DFT results

| Formula | Case | Method | Remark | Average Bader charge of C atoms in the interlayer [e] | Shortest carbon-iridium distance [angstrom] |
|---|---|---|---|---|---|
| the fcc Ir(111) / 6.9 C atoms per nm² / fcc Ir(111) junction | listed from the bottom up, close-packed rows parallel, the two leads aligned | r2SCAN | an idealized interface | -0.62 | 2.04 |